β-Si3N4(0001) with 6.0 OH and 6.0 NH per nm², carrying the product of O-H* + RuCp2 → O-Ru(C5H5)* + CpH, reaction Ru(C5H5)* + H2 → RuH(C5H5)* + H* (with that H on an atom that held the fragment), 1.50 nm² cell, gas at 10 Pa | transition-state theory on r2SCAN+rVV10 (remark: not checked against measurements; a higher saddle may lie on the way; an unconfirmed saddle; from a constrained structure, not a true saddle; the product can fall back, so it assumes a further step that takes 1 s; the slab has a lower form) | log10 of net reaction events per site per second at 150 °C, disregarding competing reactions: -10.4 | log10 of net reaction events per site per second at 250 °C, disregarding competing reactions: -10.6 | log10 of net reaction events per site per second at 350 °C, disregarding competing reactions: -10.7 | log10 of net reaction events per site per second at 450 °C, disregarding competing reactions: -10.7
amorphous SiO2 with 4.1 OH per nm², reaction O-H* + AlHMe2 → O-AlHMe* + CH4 (AlHMe2 = hydridodimethylaluminium), 1.45 nm² cell, gas at 10 Pa | transition-state theory on optB88-vdW//r2SCAN+rVV10 (remark: r2SCAN+rVV10 missed its lab check on sticking probabilities; one patch of a glass that a learned potential made; the slab has a lower form) | log10 of net reaction events per site per second at 150 °C, disregarding competing reactions: 4.5 | log10 of net reaction events per site per second at 250 °C, disregarding competing reactions: 4.5 | log10 of net reaction events per site per second at 350 °C, disregarding competing reactions: 4.4 | log10 of net reaction events per site per second at 450 °C, disregarding competing reactions: 4.3